DFT results

Crystal	Case	Functional	Remark	Change in the vacuum level difference across the slab relative to the undoped slab (positively polarised face minus negatively polarised face) [eV]
freestanding HfO$_{2}$ membrane with (001) faces and 6 cation layers, derived from the polar oIII polymorph (Pca2_1)	polar axis c, 1×2 cell, with 2 × (OH⁻ added on the positive face and H⁺ added on the negative face), doped with 1 La for Hf and 1 F for O per 52 Å² cell, dopants in the middle layers	r2SCAN+rVV10	not checked against measurements; sensitive to the arrangement of H; its sign can depend on which middle layer the dopants took	-1.12